{"formula": "hexagonal VTaSi2", "sg": "P-6m2, no. 187", "xc": "PBEsol", "remark": "doubtful", "magnetization M [Bohr magnetons per atom]": 0.19}